Simulation summary

Compound  Case  Theory  Remark  E − E$_{polar}$ [meV per 8-atom cell]
monolayer of TiOBr$_2$ isostructural with NbOI$_2$  in a form with the cell's two metals shifted opposite ways, on its own relaxed lattice  PBEsol  not checked against measurements  5.33
an NbOI2-type monolayer of NbOF2  in a form that is antipolar, with alternate rows of cells reversed, on the polar form's lattice  r2SCAN  not checked against measurements  -8.2